Crystal & Case & Method & Longest intra-adsorbate Al-C bond length [angstrom] & Longest C–C bond in the adsorbed species [angstrom] & d_Al–N of the adsorbed species [angstrom] & Longest intra-adsorbate C-N bond length [angstrom] \\
\hline
adsorbed Al(iPr-MeAMD)(CH3)2 on NiAl(110) with both Al and Ni in the top layer & iPr-amd: N,N'-diisopropylacetamidinate & rev-vdW-DF2 & 2.37 & 1.53 & 1.95 & 1.46 \\